Simulation summary

double perovskite O6Sr2TaY(010) surface, 8.8 Å film; GGA-PBEsol; specific surface energy: 1.2 J/m2